DFT results

We ran optB88-vdW//rev-vdW-DF2 on the reaction SiH4* → SiH3* + H* on Mo(110) precovered with 1.7 (CH3)3CN per nm² (1.75 nm² cell) (remark: the same calculation in rev-vdW-DF2 missed its lab check on clean surfaces' barriers; an adsorbed state may be short-lived; no saddle was found on the path) and found that its highest energy on the proposed pathway, referenced to products adsorbed on separate slabs is 0.38 eV.